First-principles data

Crystal & Space group & Case & Functional & Remark & Result & measured \\
\hline
InCuSiSe$_4$ & I$\bar{4}$ & - & HSE06 & - & computed widest band gap in the vicinity of the Fermi level 2.151 eV; computed energy separation between the highest filled and lowest empty states 2.151 eV & - \\
cubic CdS & F$\bar{4}$3m & - & HSE06 & - & computed widest band gap in the vicinity of the Fermi level 2.123 eV; computed energy separation between the highest filled and lowest empty states 2.123 eV & band gap 2.42 eV (sphalerite, 298 K) \\
IrTaSi & F$\bar{4}$3m & Ru$_{Ir}$ center, site fraction 1/16 & r2SCAN+SOC & - & computed widest band gap in the vicinity of the Fermi level 0.862 eV; computed energy separation between the highest filled and lowest empty states 0.000 eV & - \\
Nb$_2$NaKO$_6$ & Pm & Sr$_{K}$ center, site fraction 1/4 & HSE06 & doubtful: the k-mesh, or the interpolation on it, may be too coarse & computed widest band gap in the vicinity of the Fermi level 2.856 eV & - \\
Mg3Pb4S3Se4 & R3m & Sn substituting for Pb (site 2 of 4), 8.33% Sn & OFR2 & - & computed widest band gap in the vicinity of the Fermi level 0.456 eV; computed energy separation between the highest filled and lowest empty states 0.456 eV & - \\
Al$_2$GaIn$_3$P$_6$ & Cm & Vac$_{Al}$ (q = 0) center (site 1 of 2), supercell of 36 atoms & PBEsol & - & computed widest band gap in the vicinity of the Fermi level 0.471 eV; computed energy separation between the highest filled and lowest empty states 0.000 eV & - \\
B4PAs2Sb & Pmm2 & - & HISS & - & computed widest band gap in the vicinity of the Fermi level 1.542 eV; computed energy separation between the highest filled and lowest empty states 1.542 eV & - \\
AgMgKSe$_2$ & Cmme & K$_{Ag}$ (q = 0) center, supercell of 30 atoms & DD-PBE0 & - & computed widest band gap in the vicinity of the Fermi level 3.090 eV; computed energy separation between the highest filled and lowest empty states 3.090 eV & - \\